C20H15Br2NO in #2
functional: r2SCAN+rVV10
enthalpy of formation: -0.01 eV per atom

intermetallic SrCaAg in #107
functional: DFT (r2SCAN)
enthalpy of formation: -0.17 eV per atom